First-principles data

* chalcopyrite zinc silicon arsenide [I-42d, no. 122], temperature: 100: r²SCAN+rVV10 c-axis phonon thermal conductivity κph at T = 100 K (Boltzmann transport equation, r²SCAN meta-GGA) 92.14 W/(m K)